Simulation summary

r2SCAN + SOC gives RbV(SO4)2 (R-3) a magnetocrystalline anisotropy coefficient of -0.11 MJ/m³ and an E_MAE of -0.11 meV per magnetic atom.
r2SCAN + SOC predicts that CoPd2Al3 (P4/mmm) has a Co orbital magnetic moment (spin quantization axis along c) of 0.028 Bohr magnetons, a Pd orbital magnetic moment (spin quantization axis along c) of 0.000 Bohr magnetons and a Pd orbital magnetic moment (spin quantization axis along a) of 0.002 Bohr magnetons.
r2SCAN+rVV10 gives NiAl(110) (Pm-3m) grown on Cu2O(110) (Pn-3m) (remark: this method failed a lab check: work of separation) a work of separation of 2.28 J m-2.
r2SCAN shifted to the HSE06 gap gives SrCu2O3 (Cmmm) a reciprocal dispersive power of 9.2.
r2SCAN gives YHfPt2 (P21/m) an EFG tensor eigenvalue Vzz for Hf of 17.5 ×10²¹ V/m², a magnitude of the Hf quadrupole coupling constant of 1427 MHz and a highest-frequency Hf NQR line of 306 MHz.
r2SCAN gives WNi4Pt4 (I4/mmm) an EFG tensor eigenvalue Vzz for Ni of -1.75 ×10²¹ V/m², a magnitude of the Ni quadrupole coupling constant of 6.85 MHz and a highest-frequency Ni NQR line of 3.80 MHz.
r2SCAN predicts that Hf4C3N (Pm-3m) has a lowest plasmon excitation energy of 21.80 eV.
r2SCAN with HSE06 band edges gives vanadium at the Zr position in orthorhombic Zr3N4 (Wyck. 4c, x/a = 0.07, y/b = 0.25, z/c = 0.12) an Ec − ε(0/-) of 0.27 eV.
r2SCAN predicts that Zr6MnFe (Amm2) has a Curie-Weiss temperature θCW of 448 K.
r2SCAN+rVV10 predicts that Ba3Sr2Ir (C2/c) has a magnitude of the Ir quadrupole coupling constant of 208 MHz and a highest-frequency Ir NQR line of 113 MHz.
r2SCAN+rVV10 predicts that BaSrAuN (Cmcm) has an EFG tensor eigenvalue Vzz for Au of -7.61 ×10²¹ V/m², an electric field gradient asymmetry η at the gold nucleus of 0.64, a magnitude of the Au quadrupole coupling constant of 101 MHz and a highest-frequency Au NQR line of 53.6 MHz.
r2SCAN gives Rb3BiF7 (Cm) a calculated bandgap energy of 0.55 eV.
r2SCAN predicts that iridium-193 Mössbauer spectra of MgIr3B2 (P6/mmm) has a nuclear quadrupole splitting of Ir of 1.98 mm/s, an EFG tensor eigenvalue Vzz for Ir of 12.6 ×10²¹ V/m² and an electric field gradient asymmetry η at the iridium nucleus of 0.39.
r2SCAN+rVV10 with HSE06 band edges predicts that a Rb-on-Li antisite in Rb5LiO2Te (P4/mmm) has a classical CC-diagram barrier to nonradiative electron trapping by a defect of charge +1 of 0.33 eV.
r2SCAN predicts that KH2PO3S (Cm) has an rms displacement u_rms of P along [100] at T = 298 K of 0.108 Å, a u_rms(P) along b at 298 K of 0.106 Å, a root-mean-square displacement of phosphorus along the c axis at 298 K of 0.107 Å, an rms displacement u_rms of O along [100] at T = 298 K of 0.139 Å, a u_rms(O) along b at 298 K of 0.129 Å and a root-mean-square displacement of oxygen along the c axis at 298 K of 0.131 Å.
r2SCAN predicts that Ag5Au2Zn (Pbam) has an EFG tensor eigenvalue Vzz for Au of -4.31 ×10²¹ V/m², an electric field gradient asymmetry η at the gold nucleus of 0.02, a magnitude of the Au quadrupole coupling constant of 57.0 MHz and a highest-frequency Au NQR line of 28.5 MHz.
r2SCAN with HSE06 band edges predicts that H in an interstitial position in SrSnF6 (Fm-3m) (optimal growth conditions for forming the defect) has a midgap formation energy of 0.68 eV.
r2SCAN gives the 193Ir Mössbauer spectrum of CaAc2IrO6 (P21/c) a nuclear quadrupole splitting of Ir of -5.28 mm/s, an EFG tensor eigenvalue Vzz for Ir of -31.6 ×10²¹ V/m² and an electric field gradient asymmetry η at the iridium nucleus of 0.73.
HSE06 + SOC predicts that hole-type charge carriers in Sr3Al2Ge2 (Immm) has a thermoelectric power (TEP) at 900 K with doping of 1e+20 per cubic centimetre of -6 μV K⁻¹.
HSE06 predicts that the O vacancy neighboring Sn at the Ga position in beta-Ga2O3 (C2/m) (remark: Sn_Ga–v_O(+3) is lower with its parts further apart) has a binding energy Eb for (Sn_{Ga}-V_{O})^{•••} from Sn_{Ga}^{•} + V_{O}^{••} (positive if bound) of -1.22 eV.
HSE06 predicts that holes in β-La2WO6 (P212121) (remark: The holes are so heavy that they may hop rather than move in bands, which the calculation assumes) has a maximum S²σ/τ at 900 K of 7.2 ×10¹⁰ W/(m K² s).
HSE06 predicts that the O vacancy in CaP4O11 (Cmce) (16g site at (0.13, 0.15, 0.6)) (remark: further charges may be stable) has an ε(2+/0) − Ev of 1.52 eV and an Ec − ε(2+/0) of 5.89 eV.
r2SCAN+rVV10 predicts that gold-197 Mössbauer spectra of K2AuBr7 (I4/mmm) has a nuclear quadrupole splitting of Au of 0.58 mm/s, an EFG tensor eigenvalue Vzz for Au of 5.47 ×10²¹ V/m² and an electric field gradient asymmetry η at the gold nucleus of 0.00.
HSE06 predicts that Sr at the Zr position neighboring Cl at the O position in monoclinic ZrO2 (P21/c) (remark: the host may rearrange around Cl_O(+3); the host may rearrange around Sr_Zr(+2)) has a binding energy Eb for Fermi level at the host's own trapped hole's level (positive if bound) of 0.83 eV.